DFT results

## monoclinic zirconia [P21/c, #14], silicon–vacancy defect pair (SiZr–VO), charge +1, spin 1/2, on the O site with 3 Zr at a mean 2.09 Å, about C1 symmetry, nucleus: Zr with 6 O at 2.03 to 2.29 Å, with the most spin
r2SCAN on HSE06 geometries results
remark: hardly checked against measurements for such a metal; this charge is never the stable one; the orbital term is left out, and may be large; the isotropic part lacks core polarization; in a test radical the isotropic part was over 25% off the all-electron value
⁹¹Zr dipolar hyperfine term T (A∥ = a_iso + 2T): -15.2 MHz